crystal; system; method; remark; result
bare W(110); "reaction [C2H6N]* + HfCl4 → Cl* + [C2H6N]HfCl3 at a full inhibitor layer of tris(dimethylamino)(methyl)silane (bound by SiMe(NMe2)3 → SiC5H15N2* + C2H6N*; 1.3 per nm²), 1.48 nm² cell"; r2SCAN+rVV10; an unconfirmed saddle; "reacting Hf-N distance at the transition state 3.10 Å; reacting Hf-Cl distance at the transition state 2.48 Å; reacting Cl-W distance at the transition state 3.09 Å"
amorphous Si3N4 with 4.3 NH2 and 4.3 NH per nm²; "reaction N-H* + HfCl4 → N-HfCl3* + HCl at a full inhibitor layer of benzoic acid (bound by PhCOOH + NH2* → C7H5O2* + NH3; 4.3 per nm²), less one molecule per cell,, 1.16 nm² cell"; r2SCAN+rVV10; "one patch of a glass that a learned potential made; the slab has a lower form"; "reacting Hf-N distance at the transition state 2.07 Å; reacting N-H distance at the transition state 1.96 Å; reacting Hf-Cl distance at the transition state 3.28 Å; reacting H-Cl distance at the transition state 1.33 Å"